1. AlVBO4 in No. 62: the spin-polarised Bethe-Salpeter equation (on G0W0's levels from HSE06) BSE energy of the first d-d exciton 1.03 eV
2. Sr7P2O4 in No. 139: DFT (r2SCAN) magnetic moment 0.00 μB per atom
3. Ag2MgHfO4 in No. 58: hybrid DFT (HSE06) calculated band gap 3.23 eV
4. ThMnAl in No. 74, (101) slab: DFT (r2SCAN) E_surf 1.61 J/m^2
5. V4CrGa3 in No. 123: DFT (r2SCAN) B0 111 GPa
6. PaPt2Sn in No. 194: DFT (LDA) ΔHf -0.81 eV/atom
7. Lu2BeO4 in No. 122: DFT (r2SCAN) volume 12.3 Å^3/atom
8. Cu2ReCl6 in No. 147: r2SCAN+rVV10 maximum atomic magnetic moment μ_max 1.71 μ_B, saturation magnetisation μ_0M_s 0.00 T, ferromagnetic stabilization energy relative to the lowest competing magnetic order -28 meV per magnetic atom